Simulation summary

With r²SCAN+rVV10, we obtain for a 3-atom rhenium nucleus on the clean TaC(100) surface (lowest form found, unreacted with the surface) (remark: this method missed its lab check) a binding energy per atom against isolated adatoms (positive if bound) of 1.36 eV, an energy to detach one atom as an isolated adatom of 2.05 eV, an energy per atom relative to the bulk metal of 2.28 eV and a binding energy per atom against free atoms (positive if bound) of 5.68 eV. Calculations on Sn_2 on TiN(111):F, with F in all sites of the next N layer (lowest form found, unreacted with the surface) with GGA-PBEsol (remark: the same calculation in r2SCAN+rVV10 missed its lab check; rests on an intact structure that is metastable against reacting with the surface; an idealized termination) yield a binding energy per atom against isolated adatoms (positive if bound) of 1.17 eV and an energy to detach one atom as an isolated adatom of 2.34 eV. Calculations on a 4-atom Sb cluster on monolayer MoSe2 (lowest form found, unreacted with the surface) with r²SCAN+rVV10 (remark: this method missed its lab check) yield a binding energy per atom against isolated adatoms (positive if bound) of 2.15 eV, an energy to detach one atom as an isolated adatom of 3.55 eV, a binding energy per atom against free atoms (positive if bound) of 2.41 eV and an energy to split into adsorbed clusters of 2 and 2 atoms of 3.28 eV. With GGA-PBEsol, we obtain for a 4-atom Ag cluster on bare RuO2(110) (lowest form found, unreacted with the surface) (remark: the same calculation in r2SCAN+rVV10 missed its lab check; the slab's magnetism may be an artefact) a binding energy per atom against isolated adatoms (positive if bound) of 0.74 eV, an energy to detach one atom as an isolated adatom of 1.00 eV, an energy per atom relative to the bulk metal of 0.71 eV, a binding energy per atom against free atoms (positive if bound) of 2.38 eV and an energy to split into adsorbed clusters of 2 and 2 atoms of 0.66 eV. With HSE06+D3(BJ)//r²SCAN+rVV10, we obtain for a 6-atom Mg cluster on α-cristobalite SiO2(101) with 4.9 single silanols per nm² (lowest form found, unreacted with the surface) (remark: the same calculation in r2SCAN+rVV10 missed its lab check; may include a change of the surface itself) a binding energy per atom against isolated adatoms (positive if bound) of 0.36 eV, a binding energy per atom against free atoms (positive if bound) of 0.67 eV and an energy to split into adsorbed clusters of 4 and 2 atoms of 0.78 eV. Calculations on a 2-atom Nb cluster on Ru(0001), with a full layer of H in fcc hollows (lowest form found, unreacted with the surface) with r²SCAN+rVV10 (remark: this method missed its lab check; rests on an intact structure that is metastable against reacting with the surface) yield a binding energy per atom against isolated adatoms (positive if bound) of -0.23 eV, an energy to detach one atom as an isolated adatom of -0.46 eV, an energy per atom relative to the bulk metal of 1.78 eV and a binding energy per atom against free atoms (positive if bound) of 4.98 eV. Calculations on Nb_4/m-HfO2(-111) (clean surface) (lowest form found, unreacted with the surface) with HSE06+D3(BJ)//r²SCAN+rVV10 (remark: the same calculation in r2SCAN+rVV10 missed its lab check; rests on an intact structure that is metastable against reacting with the surface) yield a binding energy per atom against isolated adatoms (positive if bound) of 2.00 eV. Calculations on an adsorbed Al4 cluster on the basal plane of monolayer 1T-HfS2 (lowest form found, unreacted with the surface) with rev-vdW-DF2 (remark: the same calculation in r2SCAN+rVV10 missed its lab check) yield a binding energy per atom against isolated adatoms (positive if bound) of -0.07 eV, an energy to detach one atom as an isolated adatom of -0.02 eV, an energy per atom relative to the bulk metal of 0.88 eV and a binding energy per atom against free atoms (positive if bound) of 2.46 eV. With GGA-PBEsol, we obtain for a supported Co_3 cluster on NH2- and NH-covered β-Si3N4(10-10) (4.5 and 4.5 per nm², respectively) (lowest form found, unreacted with the surface) (remark: the same calculation in r2SCAN+rVV10 missed its lab check; may include a change of the surface itself; an atom lies within the surface; the flat form isn't level) a binding energy per atom against isolated adatoms (positive if bound) of 1.92 eV, an energy to detach one atom as an isolated adatom of 3.16 eV, an energy per atom relative to the bulk metal of 2.62 eV and a binding energy per atom against free atoms (positive if bound) of 3.20 eV. Calculations on Bi3/Pt(111) (lowest form found, unreacted with the surface) with r²SCAN+rVV10 (remark: this method missed its lab check; a larger cell may hold a lower, longer shape; the program warned about an electronic state) yield a binding energy per atom against isolated adatoms (positive if bound) of -0.35 eV, an energy to detach one atom as an isolated adatom of -0.61 eV and a binding energy per atom against free atoms (positive if bound) of 4.26 eV. Calculations on a 2-atom bismuth nucleus on the clean TiC(100) surface (lowest form found, unreacted with the surface) with GGA-PBEsol (remark: the same calculation in r2SCAN+rVV10 missed its lab check) yield a binding energy per atom against isolated adatoms (positive if bound) of 0.52 eV, an energy to detach one atom as an isolated adatom of 1.04 eV and a binding energy per atom against free atoms (positive if bound) of 3.17 eV. Calculations on a 3-atom bismuth nucleus on the clean InP(110) surface (lowest form found, unreacted with the surface) with rev-vdW-DF2 (remark: the same calculation in r2SCAN+rVV10 missed its lab check) yield a binding energy per atom against isolated adatoms (positive if bound) of 0.43 eV, an energy to detach one atom as an isolated adatom of 0.80 eV and a binding energy per atom against free atoms (positive if bound) of 2.54 eV.